## CoCp(CO)2 adsorbed on β-Si3N4(0001) with 6.0 F and 6.0 NH per nm², not dissociated, surface concentration 0.67E14 cm-2
r2SCAN+rVV10 results
net Bader charge on the adsorbate: 0.03 e
vacuum level shift on adsorption: -0.37 eV